Calculated properties

Task: estimate the HSE12s result for a slab model of the (001) surface of La3Ag2Al4 (≈8-Å-thick layer with the outermost Al substituted by Mg, indices in the ordered crystal's lattice basis).
Answer: density of electronic states g(E) within roughly 0.2 eV on either side of the Fermi level 0.774 states/eV per atom